First-principles data

With PBEsol ΔSCF on r2SCAN+rVV10 geometries, we obtain for a Cl atom (in CH3Cl2Si; bonded to Si, and to Si of the surface) of reacted SiMeCl3 (split into CH3Cl2Si (on Co and Si) and Cl (on Co and Si)) on bare CoSi₂(111) slab whose topmost trilayer is Si–Co–Si (adsorption density 0.91 nm⁻²) (remark: not checked against measurements; other products may be lower) a core-level Cl 2p3/2 binding-energy shift (relative to Cl bonded to Si in gaseous SiMeCl3, after adding the adsorbate-free surface's work function) of -2.02 eV.
With HSE06, we obtain for a carbon atom occupying a gallium lattice site in monoclinic gallia (4i lattice site, nearest-neighbour shell of 4 O atoms, mean separation 1.85 Å) (remark: this method missed its lab check) a q_max (stable charge states) of 1 e and a lowest thermodynamically stable charge state of 0.00 e.
Calculations on a Cl atom (bonded to Si of the surface) of reacted HCl (split into Cl (on Si) and H (on Si)) on clean Si(100)-p(2×2) with buckled dimers (adsorption density 0.85 nm⁻²) with r2SCAN+rVV10 (remark: other products may be lower) yield a r(Cl_ads–Si_surf) of 2.08 angstrom and a vertical distance above the highest heavy atom of the adsorbate-free surface of 1.6 angstrom.
With PBEsol ΔSCF on r2SCAN+rVV10 geometries, we obtain for a C atom (in C3H9Pt; bonded to 3 H and Pt, and to Ti of the surface; one of 2 alike) of reacted Pt(MeCp)Me3 (split into C3H9Pt (on Si and Ti) and C6H7 (on Ti)) on pristine C54 TiSi₂(001) (adsorption density 0.64 nm⁻²) (remark: not checked against measurements; the thin slab distorts; the surface is metastable, as it has a lower form; other products may be lower) a C 1s core-electron binding energy shift ΔCEBE relative to C with 3 H and Pt as bonded neighbours in Pt(MeCp)Me3 vapour, after adding the work function of the surface without the adsorbate of -1.11 eV.
With scalar-relativistic Hartree-Fock, we obtain for an isolated neutral K–Br atom pair (different orbitals for different spins, lowest state found) (remark: unlike r2SCAN's) a difference between the numbers of majority- and minority-spin electrons at 1.5 Å of 2.
Calculations on an O atom (bonded to 3 In and 1 Zn; 3.87 Å from the defect) at interstitial H (charge -1; as a hydroxyl; nearest metals Ga at 2.4 Å, In at 2.5 Å, Zn at 2.6 Å, In at 2.7 Å and Zn at 2.7 Å) in a-InGaZnO₄ cooled at a rate of 270 × 10¹² K/s with LAK on r2SCAN geometries (remark: such values missed their lab check; a learned potential made the glass; it may ionize in a larger cell; metals trap two of the electrons, and in HSE06 such forms are almost never as stable as charge +1; includes a lasting rearrangement of the glass) yield a ¹⁷O QCC (C_Q) of 1.73 MHz.
With r²SCAN, we obtain for an O atom (bonded to 2 In and 2 Zn; 2.88 Å from the defect) at an O vacancy holding one H (charge +1; as H on metal; the missing O was bonded to 1 In and 3 Zn; nearest metals Zn at 1.9 Å, Zn at 1.9 Å, Zn at 2.5 Å, In at 2.7 Å and In at 3.3 Å) in amorphous ternary oxide containing indium and zinc in a mole ratio of 1 to 3 (remark: such values missed their lab check; a learned potential made the glass; the structure isn't a minimum in HSE06) a ¹⁷O QCC (C_Q) of 1.88 MHz and an EFG asymmetry parameter η of 0.30.
Calculations on a Si atom (bonded to 1 O at 1.64 Å and 3 Si at 2.36 to 2.40 Å; 2.3 Å into the Si from the interface) in a stack of SiO₂/Si(001) (model 2) with r2SCAN ΔSCF on HSE06 geometries (remark: atoms' shifts narrowly missed their lab check; one small model of the interface; the frozen core made Si's shifts 12% too large in test molecules) yield a Si 2p binding energy shift relative to the average inside the Si layer of 0.89 eV.